Simulation summary

zinc-blende InP, H-on-P substitution, Δμ_i = 0 for all elements, relative to the elemental phases
functional: r2SCAN+rVV10 with HSE06 band edges
remark: not checked against measurements
formation energy (E_F = E_g/2): 2.73 eV
equilibrium charge state for a mid-gap Fermi level: 0.00 e

an isolated pair of neutral Mo and Pb atoms, lowest electronic state found, classical scattering by the repulsive part of the potential, by centre-of-mass energy
functional: scalar-relativistic LDA
remark: not checked against measurements
cross section for momentum transfer at an energy of 100 eV: 5.68 Å²
cross section for momentum transfer at an energy of 300 eV: 3.63 Å²
cross section for momentum transfer at an energy of 1000 eV: 2.09 Å²
cross section for momentum transfer at an energy of 3000 eV: 1.17 Å²

one Sb-for-Si substitution 0.4 Å deep in ZrSi2(021) with Si termination, axes c < a < b
functional: rev-vdW-DF2
remark: this method missed its lab check on pure metals
E_subst for Sb replacing Si, with μ(Sb) = E(SbH3, gas) − (3/2)E(H2, gas) and μ(Si) = E(solid Si) per atom: -2.41 eV
energy of the impurity at this site relative to the same kind of site 5.3 Å deep (negative means more stable here): -1.47 eV

Pca2₁ ZrO2, (111) film with ε_xx = ε_yy = 0% in the film plane, monodomain, index 1 for the long axis, index 3 for the polarization direction relative to fluorite
functional: LDA
remark: not checked against measurements
C44: 87 GPa
C55: 94 GPa
C66: 131 GPa

perovskite KTaO3, (001) film at +1% biaxial strain, space group Amm2, pseudocubic axes a ≤ b
functional: LDA
remark: the same calculation in r2SCAN+rVV10 missed its lab check; the cell is polar, so this may be a frozen ferroelectric's response; r2SCAN+rVV10 missed a lab check of how strain shifts anatase's soft mode; the soft mode is very sensitive to the pseudopotentials
polar soft-mode frequency ω_SM along a: 70 cm^-1
wavenumber of the soft transverse optical phonon polarised along b: 70 cm^-1
soft-mode wavenumber along c: 146 cm^-1
fraction of the a-axis ionic permittivity due to the soft mode: 0.54
relative weight of the soft mode in the phonon part of the permittivity (E ∥ b): 0.63
soft-mode fraction of the ionic dielectric constant along c: 0.73

indium-doped AlN, hexagonal BN-like polymorph with planarity enforced, 33.3% cation-site doping, in-plane cell vectors of the wurtzite phase's (0001) plane scaled by +1% biaxial strain, one special quasi-random Al32In16N48 cell
functional: LDA
remark: not checked against measurements
energy referenced to the wurtzite film: 444.7 meV per formula unit

bare amorphous InGaZnO4, surface Zn atom (bonded to 3 O, and to O of the adsorbate; 1.6 Å below the adsorbate-free surface's top heavy atom) beside intact adsorbed H2O, coverage 0.86 per nm²
functional: r2SCAN+rVV10
remark: one small patch, and a learned potential made the glass; at best metastable, as a reacted form is lower
distance from Zn to its nearest bonded O neighbour: 1.89 Å
maximum bond distance r_max(Zn–O): 2.03 Å
Zn–O bond length to the adsorbate: 2.03 Å

Si2Cl6 on AlN(0001) where each top Al atom carries either NH2 (three in four) or NH3 (one in four), coverage 1.00 per nm², reacted: split into Si2NH2Cl5 (with NH2 from the surface, unbound) and Cl (on Al), 1 Si-Cl bond opened
functional: ωB97M-V//r2SCAN+rVV10
remark: not checked against measurements; the slab has an unscreened polarization field; other products may be lower
adsorption energy with surface reaction, referenced to the gas-phase molecule (exothermic negative): -1.59 eV

gaseous Ru(Me-amd)2(CO)2⁻, anion of: dicarbonylbis(N,N'-dimethylacetamidinato)ruthenium
functional: ωB97M-V//ωB97X-D3(BJ)
ground-state multiplicity: 2

barium-doped tetragonal Hf0.25Zr0.75O2 (space group P42/nmc) with Ba on 6.25% of its cation sites and compensating vacancies on 3.12% of its O sites, zero pressure, one Zr23Hf7Ba2O62 SQS
functional: r2SCAN+rVV10
remark: the tetragonal cell is distorted, and is tetragonal only on average
average transverse effective charge Z*_T of Ba: 2.81 e
average transverse effective charge Z*_T of Zr: 5.38 e
average transverse effective charge Z*_T of Hf: 5.28 e
average transverse effective charge Z*_T of O: -2.68 e

the gas-phase dissociative ionization e⁻ + AuMe(PMe3) → AuMe⁺ + PMe3 + 2 e⁻
functional: ωB97M-V//ωB97X-D3(BJ)
remark: not checked against measurements
thermochemical reaction threshold ΔE(0 K): 11.19 eV

HfI4 on the bare RuO2(110) surface, coverage 0.85 × 10¹⁴ cm⁻², molecular state
functional: rev-vdW-DF2
remark: at best metastable, as a reacted form is lower in r2SCAN+rVV10
shortest bond from adsorbate Hf to surface O: 2.07 Å

the gas-phase dissociative electron attachment e⁻ + MgF → Mg + F⁻
functional: B2GP-PLYP-D3(BJ)//ωB97X-D3(BJ)
remark: not checked against measurements
thermochemical reaction threshold ΔE(0 K): 1.14 eV

gaseous SiCl2(py)⁻, doublet, anion of: dichloro(pyridine)silicon
functional: ωB97X-D3(BJ)
Hirshfeld charge on Si: 0.03 e
Hirshfeld partial charge on each chlorine atom: -0.30 e
Hirshfeld charge on the pyridine ligand: -0.43 e
Hirshfeld ρ_s(Si): 0.03
Hirshfeld spin density on each chlorine atom: 0.01
Hirshfeld spin population on the pyridine ligand: 0.96

monoclinic Ga2O3, As-on-O substitution, three-coordinate oxygen site (two Ga_tet neighbors), defect charge -1, As relaxed off-center, electron–phonon scattering not included, 1 × 10²⁰ defects per cm³, isotropic average
functional: r2SCAN + T-matrix and Boltzmann transport
remark: this method missed its lab check on dopants that give free carriers; the defect's scattering is probably a little low
lattice thermal conductivity κ_L at room temperature including only the force-constant perturbation of the defect: 14.1 W m-1 K-1

gaseous GeI, name: iodogermylidyne radical
functional: CCSD(T)//ωB97X-D3(BJ)
remark: not checked against measurements; probably a little low, as the bonds to iodine come out too short
vertical EA: 1.33 eV
vertical detachment energy of the anion: 1.60 eV